Computed values

1. Si1−xGex (x = 0.78125)/Ge interface, strained to Si (001): HSE06 with spin–orbit coupling conduction band step from Si0.21875Ge0.78125 to Ge 0.108 eV, valence band step from Ge to Si0.21875Ge0.78125 -0.242 eV, theoretical band gap E_g of Si0.21875Ge0.78125 0.590 eV, theoretical band gap E_g of Ge 0.455 eV
2. ZnxCd1−xSe (x = 0.9375)/ZnxCd1−xS (x = 0.375) interface, strained to GaAs (110): HSE06 with spin–orbit coupling conduction band step from Zn0.9375Cd0.0625Se to Zn0.375Cd0.625S -0.393 eV, valence band step from Zn0.375Cd0.625S to Zn0.9375Cd0.0625Se 0.601 eV, theoretical band gap E_g of Zn0.9375Cd0.0625Se 2.23 eV, theoretical band gap E_g of Zn0.375Cd0.625S 2.44 eV
3. Si1−xGex (x = 0.09375)/Si1−xGex (x = 0.25) interface, strained to Si (001): HSE06 with spin–orbit coupling conduction band step from Si0.90625Ge0.09375 to Si0.75Ge0.25 0.0532 eV, valence band step from Si0.75Ge0.25 to Si0.90625Ge0.09375 -0.164 eV, theoretical band gap E_g of Si0.90625Ge0.09375 1.05 eV, theoretical band gap E_g of Si0.75Ge0.25 0.935 eV
4. In0.5Ga0.5As0.8125P0.1875/In0.75Ga0.25As0.3125P0.6875 interface, strained to InP (001): HSE06 with spin–orbit coupling conduction band step from In0.5Ga0.5As0.8125P0.1875 to In0.75Ga0.25As0.3125P0.6875 0.103 eV, valence band step from In0.75Ga0.25As0.3125P0.6875 to In0.5Ga0.5As0.8125P0.1875 0.199 eV, theoretical band gap E_g of In0.5Ga0.5As0.8125P0.1875 0.789 eV, theoretical band gap E_g of In0.75Ga0.25As0.3125P0.6875 1.09 eV
5. GaSb/In0.8125Ga0.1875As0.4375Sb0.5625 interface, strained to GaSb (001): HSE06 with spin–orbit coupling conduction band step from GaSb to In0.8125Ga0.1875As0.4375Sb0.5625 -0.573 eV, valence band step from In0.8125Ga0.1875As0.4375Sb0.5625 to GaSb 0.0913 eV, theoretical band gap E_g of GaSb 0.589 eV, theoretical band gap E_g of In0.8125Ga0.1875As0.4375Sb0.5625 0.107 eV
6. InxGa1−xP (x = 0.5)/In0.625Al0.25Ga0.125P interface, strained to GaAs (001): HSE06 with spin–orbit coupling conduction band step from In0.5Ga0.5P to In0.625Al0.25Ga0.125P 0.0729 eV, valence band step from In0.625Al0.25Ga0.125P to In0.5Ga0.5P 0.0904 eV, theoretical band gap E_g of In0.5Ga0.5P 1.94 eV, theoretical band gap E_g of In0.625Al0.25Ga0.125P 2.10 eV
7. PbSnO3/LaLuO3 interface, strained to SrZr0.25Sn0.75O3 (001): a dielectric-dependent hybrid with spin–orbit coupling (remark: this method failed a lab check: barrier for electrons) conduction band step from PbSnO3 to LaLuO3 3.40 eV
8. SrxPb1−xSnO3 (x = 0.5)/SrHfxTi1−xO3 (x = 0.75) interface, strained to K0.5Ag0.5Ta0.5Nb0.5O3 (001): a dielectric-dependent hybrid with spin–orbit coupling (remark: this method failed a lab check: barrier for electrons) conduction band step from Sr0.5Pb0.5SnO3 to SrHf0.75Ti0.25O3 0.846 eV
9. Al0.375Ga0.625P/GaP on GaP(001): HSE06 with spin–orbit coupling conduction band step from Al0.375Ga0.625P to GaP 0.220 eV, valence band step from GaP to Al0.375Ga0.625P -0.217 eV, theoretical band gap E_g of Al0.375Ga0.625P 2.21 eV, theoretical band gap E_g of GaP 2.22 eV
10. InxGa1−xAs (x = 0.25)/GaAs1−xSbx (x = 0.4375) interface, strained to InP (001): HSE06 with spin–orbit coupling conduction band step from In0.25Ga0.75As to GaAs0.5625Sb0.4375 0.336 eV, valence band step from GaAs0.5625Sb0.4375 to In0.25Ga0.75As -0.254 eV, theoretical band gap E_g of In0.25Ga0.75As 0.609 eV, theoretical band gap E_g of GaAs0.5625Sb0.4375 0.690 eV
11. CdTe/Zn0.3125Cd0.0625Mg0.625Te interface, strained to Hg0.5Mg0.5Te (001): HSE06 with spin–orbit coupling conduction band step from CdTe to Zn0.3125Cd0.0625Mg0.625Te 0.680 eV, valence band step from Zn0.3125Cd0.0625Mg0.625Te to CdTe 0.363 eV, theoretical band gap E_g of CdTe 1.26 eV, theoretical band gap E_g of Zn0.3125Cd0.0625Mg0.625Te 2.31 eV
12. LaScO3/BaZrO3 interface, strained to LaSc0.75Lu0.25O3 (001): a dielectric-dependent hybrid with spin–orbit coupling (remark: this method failed a lab check: barrier for electrons) conduction band step from LaScO3 to BaZrO3 -1.22 eV